DFT results

Calculations on a wurtzite AlN(0001) capacitor with shorted WSi2(110) electrodes (8 cation planes thick, tetragonal WSi2 strained to fit the film, abrupt single-domain model, polarized from bottom to top, with one N moved from the film's outermost layer into the electrode at the top interface, one per 75 Å², neutral cell, planes counted from the interface that the polarization points away from) with r2SCAN+rVV10 (remark: not checked against measurements; an electrode reconstructed) yield a ΔE_band relative to E_F at cation plane no. 7 (defective − defect-free) of -0.09 eV and a ΔE_band relative to E_F at cation plane no. 8 (defective − defect-free) of -0.20 eV.
Calculations on a wurtzite AlN(0001) capacitor with shorted RhAl(110) electrodes (8 cation planes thick, CsCl-type RhAl strained to fit the film, abrupt single-domain model, polarized from bottom to top, with one N vacancy in the outermost layer at the bottom interface, one per 83 Å², neutral cell, planes counted from the interface that the polarization points away from) with r2SCAN+rVV10 (remark: not checked against measurements; the electrode is strained by up to 6.4%; an electrode reconstructed) yield a ΔE_band relative to E_F at cation plane no. 7 (defective − defect-free) of 0.00 eV and a ΔE_band relative to E_F at cation plane no. 8 (defective − defect-free) of 0.01 eV.
With r2SCAN+rVV10, we obtain for a short-circuited TiN(111)/Hf0.5Zr0.5O2(001)/TiN(111) capacitor with a polar Pca2_1 film and Ti-terminated electrodes (8 cation planes thick, ordered alloy, rock-salt TiN strained to fit the film, abrupt single-domain model, polarization counted from cubic fluorite, polarized from bottom to top, with one added O atom between cation planes 7 and 8 from the bottom, one per 79 Å², neutral cell, planes counted from the interface that the polarization points away from) (remark: not checked against measurements; the added atom left the layer that it was put in; the film became distorted at an interface) a ΔE_band relative to E_F at cation plane no. 7 (defective − defect-free) of -0.12 eV and a ΔE_band relative to E_F at cation plane no. 8 (defective − defect-free) of -0.03 eV.
Calculations on a parallel-plate capacitor of wurtzite-type Al0.67Sc0.33N(0001) with both Pt(111) plates grounded (8 cation planes thick, ordered alloy with zigzag chains of the rarer cation, fcc Pt strained to fit the film, abrupt single-domain model, polarized from bottom to top, with one N vacancy in the outermost layer at the top interface, one per 55 Å², neutral cell, planes counted from the interface that the polarization points away from) with r2SCAN+rVV10 (remark: not checked against measurements) yield a ΔE_band relative to E_F at cation plane no. 7 (defective − defect-free) of -0.64 eV and a ΔE_band relative to E_F at cation plane no. 8 (defective − defect-free) of -0.57 eV.
With r2SCAN+rVV10, we obtain for a wurtzite AlN(0001) capacitor with shorted CoAl(110) electrodes (8 cation planes thick, CsCl-type CoAl strained to fit the film, abrupt single-domain model, polarized from bottom to top, with one N vacancy in the outermost layer at the top interface, one per 42 Å², neutral cell, planes counted from the interface that the polarization points away from) (remark: not checked against measurements) a ΔE_band relative to E_F at cation plane no. 7 (defective − defect-free) of -0.18 eV and a ΔE_band relative to E_F at cation plane no. 8 (defective − defect-free) of -0.27 eV.